Computed values

1. Sr₃LuScO₆ (strontium lutetium scandium oxide) (No. 167), (112̄0)-oriented surface: DFT (r2SCAN) VBM depth below vacuum 3.8 eV